First-principles data

An H atom (of a hydroxyl; nearest O at 0.980 and 1.93 Å; its O has Ga at 1.87 Å (which has 4 O), In at 2.22 Å (6 O)) at interstitial H (charge +1; as a hydroxyl; nearest metals Ga at 2.4 Å, In at 2.7 Å, Ga at 2.8 Å, Zn at 2.9 Å and Ga at 2.9 Å) in reduced-density amorphous InGaZnO4 (ρ = 5.53 g cm⁻³) was studied in LAK on r2SCAN geometries (remark: such values missed their lab check, which had only other elements; a learned potential made the glass), where its nuclear quadrupole coupling constant C_Q of ²H equals 0.246 MHz and its EFG asymmetry parameter η equals 0.06.